Relaxed structures from a DFT study of the aqueous oxidation of the Ga-As bond of Ga(OH)2(H2O)-AsH2 (a cluster model of GaAs) by Cl2; 3 further explicit waters, multistep oxidation

They can include metastable forms and fragments. Learned potentials proposed many of the starting structures.

An intermediate (1 As, 2 Cl, 1 Ga, 12 H and 6 O atoms, singlet), relaxed in B3LYP-D4 in a continuum of water:
22
pbc="F F F"
O 2.827 0.971 1.619
Ga 1.683 0.297 0.373
O 0.162 1.431 0.351
O 2.133 0.04 -1.384
As 0.757 -1.901 1.291
Cl -1.108 -2.49 0.278
Cl -3.936 0.907 -0.199
O 0.005 -0.833 -2.827
O -1.265 1.345 -1.754
O -1.754 0.878 1.997
H 3.63 0.433 1.704
H -0.533 1.244 1.072
H 0.828 -0.603 -2.323
H 2.966 -0.447 -1.485
H 1.552 -3.163 1.115
H 0.306 -1.977 2.721
H -0.297 -1.671 -2.445
H -0.953 0.515 -2.195
H -2.152 1.143 -1.363
H -0.377 1.425 -0.536
H -1.961 1.581 2.633
H -2.513 0.876 1.356
